We ran r²SCAN on the francium yttrium silver fluoride Fr₂YAgF₆ [#225] and found that its average atomic basin volume of francium from Bader analysis is 37.2 Å3, its average atomic basin volume of silver from Bader analysis is 19.5 Å3, its average atomic basin volume of yttrium from Bader analysis is 12.1 Å3 and its average atomic basin volume of fluorine from Bader analysis is 15.8 Å3.
When the rhodium nickel antimonide Rh₂NiSb [#59] is calculated with r²SCAN, the electric field gradient V_zz at Rh is -1.45 ×10²¹ V/m², the EFG asymmetry parameter η at the Rh site is 0.76, the electric field gradient V_zz at Ni is -3.45 ×10²¹ V/m², the EFG asymmetry parameter η at the Ni site is 0.00, the Ni quadrupolar coupling constant C_Q (absolute value) is 13.5 MHz and the position of the highest-frequency peak in the nickel NQR spectrum is 6.77 MHz.
We ran r²SCAN on Zr₈Te₂S [#12] and found that its mean Bader charge on zirconium atoms is 0.61 e, its mean Bader charge on tellurium atoms is -1.58 e and its mean Bader charge on sulfur atoms is -1.71 e.
We ran r²SCAN with spin–orbit coupling on CuF (cuprous fluoride) [#141] and found that its valence-band spin splitting is 0.00 meV, its linear-in-k valence-band spin-splitting parameter is 0.00 eV Å, its spin-splitting energy ΔE (CB) is 0.00 meV and its CB spin-splitting coefficient α is 0.00 eV Å.
We ran r²SCAN+rVV10 on Cs2RbIrCl6 [Fm-3m] and found that its m_e* (DOS) is 2.2 m0, its electron effective density of states (Nc) at 300 K is 8.1e+19 cm^-3, its energy difference between the first and second conduction bands is 0.21 eV, its hole effective mass m_h* is 5.1 m0, its hole DOS effective mass is 16 m0 and its N_v at 300 K is 1.6e+21 cm^-3.
When C₁₃H₁₇NO₂S [#2] is calculated with r²SCAN+rVV10, the electric field gradient V_zz at N is -7.28 ×10²¹ V/m², the EFG asymmetry parameter η at the N site is 0.50, the N quadrupolar coupling constant C_Q (absolute value) is 3.60 MHz, the position of the highest-frequency peak in the nitrogen NQR spectrum is 3.15 MHz, the electric field gradient V_zz at S is -19.4 ×10²¹ V/m² and the EFG asymmetry parameter η at the S site is 1.
When the ytterbium yttrium selenide YbY₂Se₄ [#62] is calculated with HSE06, the calculated smallest direct band-gap energy E_g,dir is 1.03 eV, the calculated E_g (with SOC) is 0.52 eV and the calculated SOC-corrected minimum direct gap is 0.52 eV.
We ran r²SCAN shifted to the HSE06 gap on K2U2MoO10 [P21/c] and found that its static index of refraction (electronic only) is 1.87, its ε_∞ is 3.50, its optical constant n at 589 nm is 1.92, its birefringence Δn at long wavelengths is 0.008, its birefringence (λ = 589 nm) is 0.027 and its V-number is 24.
We ran r²SCAN on the lanthanum gold zinc germanide La₂Au₃ZnGe₄ [#115] and found that its lanthanum 5d occupation number per atom is 2.2, its normalized first moment of the occupied La 5d projected density of states about E_F is -2.83 eV, its lanthanum 4f occupation number per atom is 0.2, its normalized first moment of the occupied La 4f projected density of states about E_F is -1.86 eV, its gold 5d occupation number per atom is 9.5 and its normalized first moment of the occupied Au 5d projected density of states about E_F is -5.57 eV.
We ran r²SCAN on BiSbO₄ (bismuth antimonate) [#14] and found that its [101]-direction electron mass is 0.37 m0, its electron effective mass along b is 0.38 m0 and its [101̄]-direction electron mass is 0.46 m0.
When CaCo2In3 [Cmcm] is calculated with r²SCAN, the heat of formation is -0.1 eV per atom.
We ran r²SCAN on Mg₂HfPt intermetallic [#216] and found that its heat of formation is -0.6 eV per atom.
When La₂AgAl₇ intermetallic [#99] is calculated with r²SCAN, the hyperbolic bandwidth is 0.00 eV and the average imaginary part of the interband relative permittivity (800–2500 nm) is 51.
We ran r²SCAN on VMn2Ru3 [P4/mmm] and found that its bulk modulus B_0 is 220 GPa.
When the rubidium cobalt chromium selenide Rb₂CoCrSe₄ [#70] is calculated with r²SCAN+rVV10, the m_h* along a is 1.1 m0 and the m*_h,b is 20 m0.
When C₁₂H₉NO₃S₂ [#2] is calculated with r²SCAN+rVV10, the effective mass of electrons is 5.30 m0.
We ran r²SCAN on the barium titanium ruthenium oxide BaTiRuO₆ [#149] and found that its ab-plane effective electron mass is 3.9 m0.
When Ba₂SrCaPd intermetallic [#123] is calculated with r²SCAN, the C11 is 33.6 GPa, the C12 is 9.9 GPa, the C13 is 11.4 GPa, the C33 is 31.6 GPa, the C44 is 10.7 GPa and the C66 is 7.4 GPa.
When the lanthanum indium tin bromide LaInSn₂Br₈ [#10] is calculated with r²SCAN+rVV10, the m*_h,b is 0.52 m0, the effective hole mass 3° away from the [101] direction is 0.77 m0 and the effective hole mass 6° away from the [101̄] direction is 3.1 m0.
When the indium gallium protactinium bromide InGa₂PaBr₈ [#10] is calculated with HSE06, the calculated band-gap energy is 1.7 eV.
We ran r²SCAN on Cs₂Sn(IO₃)₆ [#148] and found that its mean atomic volume is 17 Å³/atom.
When TiMn₃Co₄ intermetallic [#229] is calculated with r²SCAN with spin–orbit coupling, the Ti orbital moment for magnetization along the a axis is -0.013 μ_B, the Mn orbital moment for magnetization along the a axis is 0.009 μ_B and the Co orbital moment for magnetization along the a axis is 0.035 μ_B.
When Pb2TmSbO6 [C2/c] is calculated with r²SCAN shifted to the HSE06 gap (remark: 4f levels left out), the direct absorption onset at α = 1 μm⁻¹ is 3.97 eV, the calculated onset–gap separation (E_onset − E_gap) is 0.04 eV, the direct absorption onset at α = 10 μm⁻¹ is 4.56 eV, the direct contribution to the absorption coefficient at 589 nm is 0.00 per μm and the ideal solar conversion efficiency of a 0.5 micron thick PV cell without phonon-assisted absorption is 0.0 %.
We ran r²SCAN+rVV10 on IrIn₆Bi₂ intermetallic [#38] and found that its interband imaginary permittivity ε″ at 3 eV is 16 and its interband imaginary permittivity ε″ at 5 eV is 5.1.